First-principles data

ωB97M-V//ωB97X-D3(BJ) gives the gas-phase dissociation ZnMeCl → ZnCl + CH3 (remark: not checked against measurements) a bond dissociation energy (BDE) at 0 K of 3.23 eV.

CCSD(T)//ωB97X-D3(BJ) predicts that the dissociation of gaseous Sn(OH)3 into Sn(OH)2 and OH (remark: not checked against measurements) has a bond dissociation energy (BDE) at 0 K of 1.77 eV.

PBE0-D3(BJ)//ωB97X-D3(BJ) predicts that the reaction WH4(g) → WH3(g) + H(g) (remark: not checked against measurements) has a bond dissociation energy (BDE) at 0 K of 2.82 eV.

r2SCAN-D4//ωB97X-D3(BJ) gives the gas-phase dissociation Te(SH) → Te + SH (remark: not checked against measurements) a bond dissociation energy (BDE) at 0 K of 2.36 eV.

B2GP-PLYP-D3(BJ)//ωB97X-D3(BJ) predicts that the gas-phase dissociation OsMe3 → OsMe2 + CH3 (remark: not checked against measurements) has a bond dissociation energy (BDE) at 0 K of 2.62 eV.

B2GP-PLYP-D3(BJ)//ωB97X-D3(BJ) gives the reaction HfCl4(g) → HfCl3(g) + Cl(g) (remark: not checked against measurements) a bond dissociation energy (BDE) at 0 K of 5.25 eV.

CCSD(T)//ωB97X-D3(BJ) gives the gas-phase dissociation MgH(iPr) → Mg(iPr) + H (remark: not checked against measurements) a bond dissociation energy (BDE) at 0 K of 2.91 eV.

B2GP-PLYP-D3(BJ)//ωB97X-D3(BJ) predicts that the gas-phase dissociation PtMe2 → PtMe + CH3 (remark: not checked against measurements; includes a large, rough spin-orbit shift) has a bond dissociation energy (BDE) at 0 K of 2.77 eV.

r2SCAN-D4//ωB97X-D3(BJ) predicts that the gas-phase dissociation Ru(C6H6)(cod) → Ru(C6H6) + cod (cod: 1,5-cyclooctadiene) (remark: not checked against measurements) has a bond dissociation energy (BDE) at 0 K of 3.84 eV.

PBE0-D3(BJ)//ωB97X-D3(BJ) gives the gas-phase dissociation AsMe3 → AsMe2 + CH3 (remark: not checked against measurements) a bond dissociation energy (BDE) at 0 K of 2.69 eV.

PBE0-D3(BJ)//ωB97X-D3(BJ) predicts that the gas-phase dissociation MoO2Cl(OMe) → MoO2(OMe) + Cl (remark: not checked against measurements) has a bond dissociation energy (BDE) at 0 K of 4.29 eV.

PBE0-D3(BJ)//ωB97X-D3(BJ) predicts that the gas-phase dissociation TiPhCl3 → TiCl3 + Ph (remark: not checked against measurements) has a bond dissociation energy (BDE) at 0 K of 2.57 eV.

r2SCAN-D4//ωB97X-D3(BJ) predicts that the reaction InH2Br(g) → InH2(g) + Br(g) (remark: not checked against measurements) has a bond dissociation energy (BDE) at 0 K of 3.67 eV.

r2SCAN-D4//ωB97X-D3(BJ) gives the reaction SnFBr2(g) → SnBr2(g) + F(g) (remark: not checked against measurements) a bond dissociation energy (BDE) at 0 K of 3.16 eV.

PBE0-D3(BJ)//ωB97X-D3(BJ) predicts that the gas-phase dissociation Mn(OH)(CO)3 → Mn(CO)3 + OH (remark: not checked against measurements; the double hybrid and the other functionals disagree) has a bond dissociation energy (BDE) at 0 K of 3.90 eV.

CCSD(T)//ωB97X-D3(BJ) predicts that the gas-phase dissociation MoOCl(NMe2) → MoO(NMe2) + Cl (remark: not checked against measurements; some of this molecule's thresholds have a large triples correction; a ground state's spin is unsure) has a bond dissociation energy (BDE) at 0 K of 4.42 eV.

CCSD(T)//ωB97X-D3(BJ) predicts that the dissociation of gaseous RuH2(CO) into RuH2 and CO (remark: not checked against measurements) has a bond dissociation energy (BDE) at 0 K of 2.52 eV.

ωB97M-V//ωB97X-D3(BJ) gives the gas-phase dissociation Ge(OH)(Me-amd) → Ge(Me-amd) + OH (Me-amd: N,N'-dimethylacetamidinato) (remark: not checked against measurements) a bond dissociation energy (BDE) at 0 K of 4.15 eV.

PBE0-D3(BJ)//ωB97X-D3(BJ) predicts that the gas-phase dissociation RhMe(CO) → Rh(CO) + CH3 (remark: not checked against measurements) has a bond dissociation energy (BDE) at 0 K of 2.27 eV.

ωB97M-V//ωB97X-D3(BJ) predicts that the gas-phase dissociation FeF(CO) → FeF + CO (remark: not checked against measurements; a ground state's spin is unsure) has a bond dissociation energy (BDE) at 0 K of 1.22 eV.

r2SCAN-D4//ωB97X-D3(BJ) predicts that the reaction TiI4(g) → TiI3(g) + I(g) (remark: not checked against measurements) has a bond dissociation energy (BDE) at 0 K of 2.69 eV.

r2SCAN-D4//ωB97X-D3(BJ) gives the gas-phase dissociation Ru(Me-amd)(CO)2 → Ru(Me-amd)(CO) + CO (Me-amd: N,N'-dimethylacetamidinato) (remark: not checked against measurements) a bond dissociation energy (BDE) at 0 K of 2.61 eV.

B2GP-PLYP-D3(BJ)//ωB97X-D3(BJ) gives the gas-phase dissociation InMe2(NH2) → InMe2 + NH2 (remark: not checked against measurements) a bond dissociation energy (BDE) at 0 K of 3.25 eV.

B2GP-PLYP-D3(BJ)//ωB97X-D3(BJ) gives the dissociation of gaseous SiF3(OSiH3) into SiF3 and SiH3O (remark: not checked against measurements) a bond dissociation energy (BDE) at 0 K of 6.21 eV.